Calculated properties

tetragonal CuAg2Mo2 (I4mm) was studied in DFT-PBEsol, where its density of states within about 0.2 eV of the Fermi level equals 0.686 states/eV per atom. Within HISS, NbWMoC3 (Amm2) is found to have a calculated band gap of 0.00 eV. Within DFT-r2SCAN, rhombohedral MnPdO2 (R-3m) (using the PdCoO2 cell parameters) is found to have a net moment of 0.77 μB/atom. Within DFT-r2SCAN, hexagonal Zr2HfN3 (P-6m2) is found to have a volume of 11.9 Å³/atom. tetragonal Cr7Mn (I4/mmm) was studied in DFT (LDA), where its calculated band gap equals 0.00 eV. trigonal AuBa2 (P-3m1) was studied in DFT-PBEsol, where its volume equals 47.0 Å³/atom. cubic ordered LiCl0.75Br0.25 (Pm-3m) was studied in DFT-PBEsol, where its static permittivity equals 15.0. Within DFT-r2SCAN, tetragonal ZnScY2 (P4mm) is found to have a volume of 26.0 Å³/atom.